Calculated properties

Task: estimate the DFT-LDA result for ordered Ba0.5Ca0.5Te (P4/mmm).
Answer: E_form -1.65 eV/atom

Task: estimate the SevenNet-l3i5 (machine-learned potential) result for Cs2CdSnTeSe3 (Cmm2).
Answer: highest Γ-point phonon frequency of the simulation cell 211.2 cm⁻¹ and energy per atom referenced to the Cm atomic arrangement 0.891 meV atom⁻¹

Q: What does DFT (PBEsol) give for FeIr6Cu (P4/mmm) (same cell size and shape as FePt6Cu)?
A: The average nearest-neighbour interatomic distance is 2.700 Å and the mean distance between the iridium site and the 12 closest atoms is 2.719 Å.

Q: What does HSEsol give for Li6Si (R-3m)?
A: The atomic volume is 16.4 Å³ per atom.

Task: estimate the optB88-vdW result for TaAgCu (P4/nmm) (uniaxial strain ε = -1.5% along [100]).
Answer: D(E) averaged from about 0.2 eV below to about 0.2 eV above E_F 0.388 states/eV per atom, elastic strain energy 2.031 meV atom⁻¹ and σ (uniaxial, tension positive) -3.014 GPa

Task: estimate the DFT (r2SCAN) result for Sc6WO12 (R-3) (remark: doubtful).
Answer: electron band mass 4.66 m₀

Q: What does SevenNet-l3i5+D3(BJ) (machine-learned potential) give for C18Br6 (Fdd2)?
A: The lowest zone-center optical phonon frequency (negative if imaginary) is 10.05 cm⁻¹.

Task: estimate the SevenNet-0+D3(BJ) (machine-learned potential) result for BiPOS2 (P4/nmm) (at a pressure of 3 GPa).
Answer: atomic volume 17.9 Å³ per atom

Task: estimate the DFT (r2SCAN) result for Pd5Zn3 (Cmmm).
Answer: atomic volume 14.3 Å³ per atom

Q: What does DFT (r2SCAN) give for LuScCu2Si2 (P-6m2)?
A: The computed bandgap energy is 0.00 eV.

Q: What does DFT (r2SCAN) give for FrK2Ag3Sb2 (R-3m)?
A: The single-crystal elastic constant C33 is 31.91 GPa, the single-crystal elastic constant C44 is 16.21 GPa, the VRH Poisson's ratio is 0.267, the isotropic aggregate V_P is 2.589 km s⁻¹, the polycrystalline transverse sound velocity is 1.461 km s⁻¹ and the Θ_D (elastic) is 150.3 K.

Task: estimate the DFT (PBEsol) result for LaTa2Fe3 (P4/mmm) (AFM, alternating (110) planes).
Answer: atomic volume 15.6 Å³ per atom

Task: estimate the rev-vdW-DF2 result for ordered Na2Al0.5Ga0.5F5 (C2/m) (+5.4% shear deformation between [100] and [010]).
Answer: computed smallest direct gap 5.897 eV

Task: estimate the rev-vdW-DF2+SOC result for FeCoSi (P6_3/mmc).
Answer: D(E) averaged from about 0.2 eV below to about 0.2 eV above E_F 1.056 states/eV per atom, maximum atom-resolved spin moment 1.970 Bohr magnetons and largest magnitude of the atomic orbital moment μ_L 0.063 Bohr magnetons

Q: What does PBEsol0 give for Sc2In2N3F3 (C2)?
A: The computed smallest direct gap is 3.792 eV and the optical transition energy (median) is 7.717 eV.

Task: estimate the SevenNet-0 (machine-learned potential) result for Ti2RuAl2 (R3m).
Answer: bulk modulus 125 GPa

Q: What does DFT (r2SCAN) give for Cd5OTe4 (I-4m2) (at a pressure of 2 GPa)?
A: The atomic volume is 29.0 Å³ per atom.

Task: estimate the rSCAN result for GaBSbAs (Pmm2).
Answer: computed bandgap energy 0.00 eV

Q: What does DFT (r2SCAN) give for Pt3AuSb8 (R-3)?
A: The E_form is -0.41 eV/atom.

Task: estimate the PET-OMat-S+D3(BJ) (machine-learned potential) result for AgNaIn2Te4 (I-42m).
Answer: atomic volume 35.3 Å³ per atom

Task: estimate the DFT (PBEsol) result for ordered Sn0.75Si0.25 (Imm2).
Answer: atomic volume 30.5 Å³ per atom

Q: What does DFT (PBEsol) give for VNbTaO6 (P4_2nm) (without spin polarization)?
A: The atomic volume is 11.0 Å³ per atom.

Q: What does hybrid DFT (HSE06) give for CrRuFe2P4 (Pm) (remark: doubtful: it includes the strain energy of another functional's geometry)?
A: The E_form is -0.35 eV/atom.

Task: estimate the hybrid DFT (HSE06) result for ordered CdS0.25Se0.5Te0.25 (P-4m2) (uniaxial strain ε = -1% along [001]).
Answer: atomic volume 29.5 Å³ per atom

Q: What does HISS give for C4H5NO4S (P-1) (+2% biaxial strain in (100), no Poisson relaxation)?
A: The computed smallest direct gap is 5.524 eV.

Q: What does DFT (PBEsol) give for Sc2ZrNiCu2Al3 (Amm2) (under biaxial strain of +1.5% in the (100) plane) (remark: doubtful)?
A: The elastic strain energy is 1.254 meV atom⁻¹.

Task: estimate the DFT (r2SCAN) result for MgAgAs-type TiPtGe (+1.5% strain along [110], no Poisson relaxation).
Answer: orientationally averaged effective hole mass (harmonic average) 0.661 m₀, elastic strain energy 3.264 meV atom⁻¹ and σ (uniaxial, tension positive) 3.932 GPa

Q: What does DFT (PBEsol) give for Ni2Ge (dinickel germanide) (P6_3/mmc) (uniaxial strain ε = +1.6% along [11-20])?
A: The atomic volume is 11.5 Å³ per atom.

Q: What does PET-OMat-S (machine-learned potential) give for VRuFeIn (F-43m)?
A: The E_form is 0.03 eV/atom.

Q: What does DFT (PBEsol) give for MnRu3Ge4 (R3)?
A: The D(E) averaged from about 0.2 eV below to about 0.2 eV above E_F is 0.718 states/eV per atom, the spin polarization near the Fermi level is 3.81 % and the maximum atom-resolved spin moment is 2.420 Bohr magnetons.

Task: estimate the PET-MAD-S 1.6 (machine-learned potential) result for Ta6ZrRu (I4/mmm).
Answer: E_form -0.07 eV/atom

Q: What does DFT-LDA give for γ′-Pt3Al (+2% biaxial strain in (111), no Poisson relaxation)?
A: The D(E) averaged from about 0.2 eV below to about 0.2 eV above E_F is 0.714 states/eV per atom and the avg. Fermi velocity v_F is 3.724 10⁵ m/s.